First-principles data

crystal; space group; system; functional; result
Cu₄CdGe₂S₇; Cc, no. 9; (0 1 0) facet; r2SCAN meta-GGA; E_surf 0.5 J m-2
Sr2Bi2Te5; P-3m1; -; the study of doping limits (r2SCAN+rVV10, against HSE06's band edges); "n-type doping limit below the conduction band minimum 0.21 eV; p-type doping limit above the VBM 0.26 eV"
L12 MnPd₃; -; -; r2SCAN meta-GGA; "ρ 10.46 g cm⁻³; energy relative to the most stable decomposition products -1 meV/atom; cohesive energy 4.24 eV per atom; electronic density of states at the Fermi level N(E_F) 0.79 per eV per atom"
NiFeV₄O₁₂; P2/m, no. 10; -; r2SCAN meta-GGA; ΔE_f -2.3 eV per atom